Sc_Si in 4H-carborundum (4H polytype, charge 0, spin 1/2, on the quasi-cubic site of Si, about Cs symmetry, nucleus: Si with 4 C at 1.86 to 1.89 Å, 4.5 Å from the atom with the most spin, mean of 2 alike) was studied in r2SCAN on HSE06 geometries (remark: rough, as it's sensitive to the k-mesh; the isotropic part lacks core polarization), where its isotropic part of the ²⁹Si hyperfine tensor equals 0.71 MHz and its axial component b of the ²⁹Si hyperfine tensor (A∥ = a + 2b) equals -2.42 MHz.